Computed values

With PBEsol, we obtain for neutral thallium on the zinc site in lithium thallium zinc selenide (LiTlZnSe2) (C2/m) (30-atom simulation cell, with respect to the elemental phases) (remark: doubtful) a defect formation energy of 1.40 eV.

With r2SCAN+D3(BJ)-ATM, we obtain for the (100) facet of Mg-Zn compound Mg5Zn4 (I4/mmm) (8.7 Å thick) a calculated VBM–CBM gap of 0.00 eV.

With r²SCAN, we obtain for copper replacing platinum (10-fold site) in platinum aluminum silicide (Pt8Al2Si) (P-1) (substituted fraction x = 1/24) a lattice parameter along the a axis of 3.977 Å, a lattice parameter b of 5.433 Å, a length of lattice vector c of 8.232 Å, a mean dopant–neighbour distance over the 10 closest atoms of 2.722 Å and a relative change in volume per atom of -0.591 %.

With HSE06, we obtain for manganese replacing gold in cobalt gold sulfide (Co2AuS4) (I41/amd) (substituted fraction x = 1/4) (remark: doubtful: it includes the strain energy of another functional's geometry) a substitution energy E_sub of -2.39 eV.

With r²SCAN, we obtain for the V-Fe compound V7Fe6 (R-3m) (remark: doubtful) an aggregate shear-wave velocity V_S of 3.660 km/s and a Θ_D (elastic) of 525.3 K.

Calculations on the (0001) facet of Mg-Sc-Ag compound Mg2Sc2Ag3 (R-3m) (14.2 Å thick) with PBEsol yield a density of electronic states g(E) within roughly 0.2 eV on either side of the Fermi level of 0.711 states/eV per atom.

With HSE06, we obtain for indium gallium telluride (InGaTe3) (P21/c) a volume of 35.0 Å^3/atom.

Calculations on the (001) facet of indium bismuth telluride (In2BiTe) (Cmcm) (12.4 Å thick) with r²SCAN yield an E_vac − E_VBM of 4.19 eV.